Calculated properties

Q: What does hybrid DFT (HSE06) give for K2NaFeBr6 (Fm-3m) (remark: not the ground state)?
A: The calculated bandgap energy is 2.2 eV.

Q: What does DFT (PBEsol) give for Y5Si2O12 (C2/m, monoclinic)?
A: The E_f is -3.3 eV atom⁻¹.